When a Sm2C2Te(111) slab [C2/m] (slab: large) is calculated with the study of adsorption in HSE06+D4 (starting from r²SCAN's structures), the hydrogen adsorption energy E_ads at the HSE06-D4 level is 0.09 eV.